We ran DFT (LDA) on NaSe (sodium diselenide) in P-62m (remark: doubtful) and found that its density of states N(E) averaged over approximately E_F ± 0.4 eV is 0.408 states/eV per atom.
When TaVSi2SbP in P4mm is calculated with LAK, the density of states N(E) averaged over approximately E_F ± 0.4 eV is 0.250 states/eV per atom.
We ran r²SCAN+rVV10 on ordered Zr2Sn0.75Ge0.25 in P422 and found that its density of states N(E) averaged over approximately E_F ± 0.4 eV is 0.512 states/eV per atom.
When Zr2VRe in R-3m is calculated with WC, the density of states N(E) averaged over approximately E_F ± 0.4 eV is 0.861 states/eV per atom and the largest local magnetic moment (spin contribution) is 2.272 μB.